Calculations on a neutral Ag-on-Au antisite (site 3 of 4) in Au9AgIn2 (P4/mmm) (24-atom cell) with DFT-PBEsol yield a mean density of states in a window of roughly ±0.4 eV centred on EF of 0.311 states/eV per atom. With DFT-PBEsol, we obtain for Nb4B2SnGe (P-6m2) a mean density of states in a window of roughly ±0.4 eV centred on EF of 0.455 states/eV per atom. Calculations on neutral In_Ni (site 4 of 4) in Ni9In2Sb (P4/mmm, no. 123) (supercell of 48 atoms) with SOGGA yield a mean density of states in a window of roughly ±0.4 eV centred on EF of 0.952 states/eV per atom, a net spin magnetic moment per cell of 0.007 μB and a largest atomic spin magnetic moment of 0.001 μB. Calculations on neutral v_Cu in Y3CuAl3 (P-1, no. 2) (supercell of 28 atoms) with BEEF-vdW yield a mean density of states in a window of roughly ±0.4 eV centred on EF of 0.915 states/eV per atom. With hybrid DFT (HSE06), we obtain for neutral Nb_Te (site 1 of 2) in NbW3Se6Te2 (P3m1, no. 156) (supercell of 36 atoms) a mean density of states in a window of roughly ±0.4 eV centred on EF of 0.275 states/eV per atom. Calculations on Ba3Sr3Mg3ZnHg2N3 (Pmmm, no. 47) with BEEF-vdW yield a mean density of states in a window of roughly ±0.4 eV centred on EF of 0.658 states/eV per atom and an energy relative to the composition-weighted average of BaSrMgZnN and BaSrMgHgN in their Pmmm forms of 1.127 meV per atom. With optB88-vdW, we obtain for neutral v_Ni (site 2 of 2) in Co2Ni3Al5 (P4/mmm, no. 123) (supercell of 40 atoms) a mean density of states in a window of roughly ±0.4 eV centred on EF of 0.495 states/eV per atom. Calculations on O_N in Zr4PN2 (Cmcm, no. 63) (on 1 of 8 sublattice sites) with r2SCAN+D3(BJ) yield a mean density of states in a window of roughly ±0.4 eV centred on EF of 0.444 states/eV per atom. With hybrid DFT (HSE06), we obtain for Li_Mg (next to 12 Mg) in Mg7Sb (Fm-3m, no. 225) (on 1 of 28 sublattice sites) a mean density of states in a window of roughly ±0.4 eV centred on EF of 0.323 states/eV per atom. With hybrid DFT (HSE06), we obtain for CaY3Bi4 (P2/c) a mean density of states in a window of roughly ±0.4 eV centred on EF of 0.339 states/eV per atom. With DFT-PBEsol, we obtain for MgSc3Au2 (Pmc2_1, no. 26) a mean density of states in a window of roughly ±0.4 eV centred on EF of 0.717 states/eV per atom. With DFT (r2SCAN), we obtain for neutral H_i in Fr3As (P6_3/mmc, no. 194) (supercell of 24 atoms) (remark: doubtful) a mean density of states in a window of roughly ±0.4 eV centred on EF of 0.944 states/eV per atom. With DFT (r2SCAN), we obtain for Bi_Zr (site 2 of 4) in Zr5Te6 (P-3m1, no. 164) (on 1 of 15 sublattice sites) a mean density of states in a window of roughly ±0.4 eV centred on EF of 0.559 states/eV per atom. Calculations on skutterudite BaPt4Ge12 with r2SCAN+D3(BJ)+SOC yield a mean density of states in a window of roughly ±0.4 eV centred on EF of 0.468 states/eV per atom. Calculations on a neutral Ge-on-Cu antisite (4-fold site) in Y2Cu3GaGe4 (P-4m2) (30-atom cell) with rev-vdW-DF2 yield a mean density of states in a window of roughly ±0.4 eV centred on EF of 0.337 states/eV per atom. With vdW-DF-cx, we obtain for S_Cl (site 1 of 2) in Cs2AgPbCl6 (I4/m, no. 87) (on 1 of 18 sublattice sites) a mean density of states in a window of roughly ±0.4 eV centred on EF of 0.291 states/eV per atom. With DFT-PBEsol, we obtain for neutral v_Ge in LaFeRuGe2 (I-4m2, no. 119) (supercell of 25 atoms) (remark: doubtful) a mean density of states in a window of roughly ±0.4 eV centred on EF of 0.777 states/eV per atom, a spin polarization P close to the Fermi level of -10.15 %, a net spin magnetic moment per cell of 2.223 μB and a largest atomic spin magnetic moment of 1.747 μB. Calculations on Co_Ru (14-fold site) in Ru6GeSi5 (Pmmm, no. 47) (on 1 of 12 sublattice sites) with hybrid DFT (HSE06) yield a mean density of states in a window of roughly ±0.4 eV centred on EF of 0.164 states/eV per atom. Calculations on MgAgZn2Se4 (I-42m, no. 121) with DFT (r2SCAN) yield a mean density of states in a window of roughly ±0.4 eV centred on EF of 0.506 states/eV per atom. Calculations on neutral Pt_Y in YRhPtSi2 (P4/nmm, no. 129) (supercell of 40 atoms) with SG4 yield a mean density of states in a window of roughly ±0.4 eV centred on EF of 0.364 states/eV per atom. With GFN1-xTB (tight binding), we obtain for P_Ge (site 5 of 6) in Ge6C (C2/m, no. 12) (on 1 of 24 sublattice sites) a mean density of states in a window of roughly ±0.4 eV centred on EF of 0.185 states/eV per atom. With BLYP, we obtain for ZrTiGeSi3 (C222_1, no. 20) a mean density of states in a window of roughly ±0.4 eV centred on EF of 0.401 states/eV per atom. With optB88-vdW, we obtain for a neutral S vacancy (site 5 of 8) in TaWMo2S8 (Pm) (24-atom cell) a mean density of states in a window of roughly ±0.4 eV centred on EF of 0.333 states/eV per atom. With DFT-PBEsol, we obtain for Mn_Ti (site 2 of 3) in Ti3VO6 (Pm, no. 6) (on 1 of 9 sublattice sites) a mean density of states in a window of roughly ±0.4 eV centred on EF of 0.439 states/eV per atom, a spin polarization P close to the Fermi level of -0.87 %, a net spin magnetic moment per cell of 5.879 μB and a largest atomic spin magnetic moment of 3.693 μB. With optB88-vdW, we obtain for Ga_In (next to 2 In, 6 La and 4 Rh) in La2Rh2In3 (C2/m, no. 12) (8.33% Ga doping) a mean density of states in a window of roughly ±0.4 eV centred on EF of 0.678 states/eV per atom. Calculations on W_Ti (next to 1 Pd and 13 Ti) in Ti4Pd (I4/mmm, no. 139) (on 1 of 20 sublattice sites) with DFT-PBEsol yield a mean density of states in a window of roughly ±0.4 eV centred on EF of 1.208 states/eV per atom. With r2SCAN+rVV10+SOC, we obtain for Ta_Cu in Ba2CuO3 (Immm, no. 71) (on 1 of 5 sublattice sites) a mean density of states in a window of roughly ±0.4 eV centred on EF of 0.144 states/eV per atom. With WC, we obtain for neutral Ni_Co (next to 11 Co and 1 Ni) in Co8Ni (I4/mmm, no. 139) (supercell of 27 atoms) a mean density of states in a window of roughly ±0.4 eV centred on EF of 1.158 states/eV per atom, a spin polarization P close to the Fermi level of -66.32 %, a net spin magnetic moment per cell of 40.63 μB and a largest atomic spin magnetic moment of 1.729 μB. With DFT (r2SCAN), we obtain for Si_Sb in Hf2Sb (I4/mmm, no. 139) (on 1 of 16 sublattice sites) a mean density of states in a window of roughly ±0.4 eV centred on EF of 0.656 states/eV per atom. Calculations on MnFeCo2As2 (Pmc21) with DFT (r2SCAN) yield a mean density of states in a window of roughly ±0.4 eV centred on EF of 0.530 states/eV per atom, a spin polarization P close to the Fermi level of -1.28 % and a largest atomic spin magnetic moment of 3.737 μB. Calculations on neutral H_i in Mn3Fe4Co (C2/m, no. 12) (supercell of 32 atoms) with r2SCAN+rVV10 (remark: doubtful: the cell may not be fully relaxed) yield a mean density of states in a window of roughly ±0.4 eV centred on EF of 0.801 states/eV per atom, a spin polarization P close to the Fermi level of -42.54 %, a net spin magnetic moment per cell of 90.34 μB and a largest atomic spin magnetic moment of 3.503 μB. Calculations on Ba4SbS2 (P2_1/m, no. 11) with DFT (LDA) yield a mean density of states in a window of roughly ±0.4 eV centred on EF of 0.538 states/eV per atom.